Calculated properties

Crystal & Symmetry & System & Theory & Density of states at the Fermi level [states/(eV atom)] \\
\hline
Rh (elemental rhodium) & Fm-3m & randomly distributed Ar_Rh substitutional defects, concentration of 2.9 per 100 host sites & LDA on PBEsol geometries & 1.3 \\
RuAl (ruthenium monoaluminide) & Pm-3m & randomly distributed Ge_Al substitutional defects, 50% of Al sites, equivalent to 25.0 per 100 total lattice sites & r2SCAN on PBEsol geometries & 0.46 \\
Al2Sc & Fd-3m & freestanding 0.65 nm (111) film, atomic layers: 5, termination: Al on Sc (both surfaces), as-cut outer layer spacing: 1.64 Å & PBEsol on rescaled r2SCAN geometries & 0.590 \\
Al3Zr (zirconium trialuminide) & I4/mmm & freestanding 5.38 nm (001) film, D0_23 structure, 37-layer slab, both surfaces Al-terminated, cut plane 2.14 Å above the next mixed Al/Zr layer & r2SCAN meta-GGA & 0.298 \\